crystal & symmetry & system & theory & remark & result \\
\hline
hydroxylated hexagonal La2O3(0001), with 10.0 OH per nm² & - & band of the antisymmetric La-O stretch of O bonded to three La and Si (mixed with the skeletal bend at Si bonded to three C and O; skeletal bend at La bonded to six O; one mode per cell) at the reacting site after the step O-H* + SiMe3(NMe2) → O-SiMe3* + HNMe2, 1.2 nm² cell & rev-vdW-DF2 & one of several forms of this termination; the product may have lower forms & ⟨d⟩ of the stretching bonds 2.874 Å \\
monoclinic gallium oxide & - & vacancy-Sn pair (VGa–SnGa), charge -1, spin 1/2, on the Ga site with 4 O at a mean 1.84 Å and the Ga site with 4 O at a mean 1.84 Å, about Cs symmetry, nucleus: Ga with 4 O at 1.83 to 1.86 Å, 4.28 Å from the atom with the most spin & DD-PBE0 on HSE06 geometries & this charge is never the stable one; the isotropic part lacks core polarization & ⁶⁹Ga isotropic hyperfine coupling -4.26 MHz; ⁶⁹Ga anisotropic hyperfine parameter b (A∥ = a + 2b) 0.29 MHz \\
SiH3(NMe2) adsorbed on bare amorphous HfO2 & - & coverage 0.84 per nm², intact & ωB97M-V//r²SCAN+rVV10 & not checked against measurements; one small patch, and a learned potential made the glass & E_slab+ads − E_slab − E_ads,free -2.20 eV \\
regular Si atom (as a self-trapping site) near the interface of HfO2/SiO2 on Si(001) (model 2) & - & 1.9 Å into the amorphous SiO2 from interface 1, the upper (001) face of Si against SiO2, at a site bonded to 4 O & HSE06 & one site in one model & spin-only total magnetic moment of the supercell, charge state 0 0.00 μ_B \\
(101)-oriented anatase-phase TiO2 with HCl adsorbed on its previously bare surface at an areal density of 7.8 nm⁻² & - & 1.16 nm² cell & rev-vdW-DF2//r²SCAN+rVV10 & a rebuilt layer, which a real surface needn't reach & ΔV_vac relative to the unmodified surface, referenced to the bulk-like potential in the slab interior 0.81 eV \\
bare Ir(111) surface & - & ordered monolayer of the phosphonic acid C11H23O3P (R-PO(OH)2 → RPO3H* + ½ H2, R = undec-10-enyl), 3.93 molecules per nm², 1 per cell & rev-vdW-DF2 & not checked against measurements & work function of the unfunctionalized surface 5.78 eV \\
wurtzite AlN & P63mc & S on N's site next to Zr on Al's site, charge -1, spin 1/2, about C1 symmetry, nucleus: Al with 4 N at 1.86 to 1.96 Å, 2.68 Å from the atom with the most spin & DD-PBE0 on HSE06 geometries & the ground state is unsure; the isotropic part lacks core polarization & isotropic ²⁷Al HFCC -5.93 MHz; ²⁷Al anisotropic hyperfine constant b (A∥ = a + 2b) 2.58 MHz \\
vacant O site in amorphous In2O3 & - & 180-atom sample no. 6, Fermi level at the conduction band minimum, against ½O2 & r²SCAN & a learned potential made the glass; not checked against measurements & ΔE_f of the most stable configuration among the sites, q = +2 1.06 eV \\
Au solute atom at the Σ9 (221) symmetric tilt grain boundary about the [1-10] axis in body-centred cubic Mo & - & one solute atom per 0.89 nm² & GGA-PBEsol & the same calculation in r2SCAN missed its lab check & E_seg,min (from a bulk Mo substitutional site, negative if bound) -1.43 eV \\
TiSi2 & Cmcm & Rh migration by the vacancy mechanism, on Si's site, paired with a vacancy of Si, axes a < c < b & r²SCAN & - & Q_Bader(Rh), lowest-energy state -1.07 e; μ(Rh) in the lowest-energy state 0 μ_B; ΔV_rel (ground state) -1.9 Å3; d_min(Rh-Si) in the lowest-energy configuration 2.46 Å; d_min(Rh-Ti) in the lowest-energy configuration 2.60 Å \\
amorphous indium gallium zinc oxide with an atomic ratio of In:Ga:Zn = 1:3:6 & - & Zn atom (bonded to 4 O; to 5 O without the defect; 3.08 Å from the defect) at an O vacancy holding one H (charge -1; as H on metal; the missing O was bonded to 1 Ga and 3 Zn; nearest metals Zn at 1.7 Å, Ga at 1.8 Å, Zn at 2.1 Å, Zn at 2.1 Å and Ga at 3.4 Å) & LAK on r²SCAN geometries & such values missed their lab check; a learned potential made the glass; it may ionize in a larger cell; metals trap two of the electrons, and in HSE06 such forms are almost never as stable as charge +1 & ⁶⁷Zn quadrupolar coupling constant C_Q 22.5 MHz \\
monoclinic zirconia & P21/c, monoclinic & Hf-C pair (HfZr–CO), charge -1, spin 1/2, on the O site with 4 Zr at a mean 2.21 Å, about C1 symmetry, nucleus: O with 4 Zr at 2.13 to 2.32 Å, 2.7 Å from the atom with the most spin & HSE06 & this charge is never the stable one & ¹⁷O isotropic hyperfine coupling constant -16.9 MHz; anisotropic part b of the ¹⁷O hyperfine interaction (A∥ = a_iso + 2b) -5.22 MHz; ¹⁷O nuclear quadrupole coupling e²Qq/h -0.81 MHz; nuclear quadrupole coupling asymmetry η 0.42; net unpaired spin inside the atomic Voronoi polyhedron 0.035 electrons; s-orbital spin population in the atom's PAW sphere 0.002 electrons \\